crystal; space group; case; measured; theory; remark; result
Bi2SbGaTe6; Pm; sheet, 1 layer; -; MS-B86bl; doubtful: it includes the strain energy of another functional's geometry; formation energy per atom -0.16 eV per atom
Cd2HgS2Se; Cmc21; (100) surface, 12.6 Å film; -; PBEsol; -; conduction band minimum below the vacuum level 4.67 eV
HfTiRu6C; F-43m; -; -; MACE-MPA-0 (machine-learned potential); -; formation energy per atom -0.35 eV per atom
Tl2PbZrS4; C2/c; neutral H interstitial, 32-atom cell; -; HSE06; -; "calculated widest band gap in the vicinity of the Fermi level 1.468 eV; calculated electronic gap between occupied and empty levels 0.000 eV"
AgNCO; P2_1/m; Mn replacing Ag, 1 in 8; -; rVV10; -; "net μ_spin per cell 4 μB; maximum local spin moment 3.431 μB"
Mn3Ge; I4/mmm; -; ordered moment = 3.3 μB (D0_22, for Mn, 298 K, composition Mn3.4Ge, site I, alternative solution); r2SCAN; -; "DOS within ~0.4 eV of EF 0.536 states/eV per atom; spin polarisation in the vicinity of the Fermi level -28.76 %; maximum local spin moment 3.710 μB"
CdZn4Se4Te; Imm2; (010) slab, 6.2 Å film; -; PBEsol; -; E_surf 0.40 J/m²
RhZnSn; F-43m; (110) slab, 4.3 Å film; -; HISS; doubtful; DOS within ~0.2 eV of EF 0.264 states/eV per atom